Computed values

Calculations on the reaction O-H* + HfCp(NMe2)3 → O-Hf(C5H5)(NMe2)2* + HNMe2 (HfCp(NMe2)3 = (cyclopentadienyl)tris(dimethylamido)hafnium) at a full inhibitor layer of trimethoxy(phenyl)silane (bound by SiPh(OMe)3 + H* → SiC8H11O2* + CH4O; 2.1 per nm²), less one molecule per cell, on amorphous SiO2 with 4.1 OH per nm² (1.45 nm² cell, gas at 10 Pa) with transition-state theory on rev-vdW-DF2//r²SCAN+rVV10 (remark: not checked against measurements; one patch of a glass that a learned potential made; the reference layer relaxed to a lower form; the slab has a lower form; with estimated vibrations) yield a log10 of the net turnover frequency in s⁻¹ at 150 °C, neglecting competing reactions of 3.8, a log10 of the net turnover frequency in s⁻¹ at 250 °C, neglecting competing reactions of 2.7 and a log10 of the net turnover frequency in s⁻¹ at 350 °C, neglecting competing reactions of 1.8.